Calculated properties

TiLuCaO4F [Pnma], ion: O, by: vacancy, directions: 1 | HSE06 (on a learned potential's structures, which DFT didn't relax again where its forces were small, with any size correction from that potential's own relaxations, and in HSE06's lattice) (remark: here with no correction for the supercell's size) | O vacancy migration barrier along the lowest-energy path (HSE06): 0.36 eV
orthorhombic neodymium gallate, ion: O, by: vacancy, directions: 1 | a search for hops corrected in HSE06 (with a learned potential, which alone relaxed some or all structures) (remark: here with no correction for the supercell's size) | O vacancy migration barrier along the lowest-energy path (HSE06): 0.37 eV